DFT results

[GGA-PBE] In2GaSe2S, two-dimensional crystal: mixing energy relative to isostructural In2GaSe3 and In2GaS3 sheets = 0.270 meV atom⁻¹